Calculated properties

Crystal & Symmetry & System & Method & Remark & Result \\
\hline
InGaZnO4 & P2/m & Li on Zn's site, with its cations ordered, in its lowest form at each charge & HSEsol & the supercell may bias an open shell's anisotropy; not checked against measurements & strain derivative of the defect formation energy, dE_f/dε, for biaxial tension in the (001) plane, q = +1, EF at the VBM 48 meV/%; strain derivative of the defect formation energy under uniaxial tension along [100], charge state +1, Fermi level at the VBM 1 meV/% \\
monoclinic hafnium oxide & - & Li_{i}-C_{O} complex, global-minimum configuration found for each charge state & HSE06 hybrid DFT & the supercell may bias an open shell's anisotropy; not checked against measurements & strain derivative of the formation energy in charge state 0 under tensile biaxial strain in the (001) plane -125 meV/%; strain derivative of the defect formation energy under uniaxial tension along [100], charge state 0 -70 meV/% \\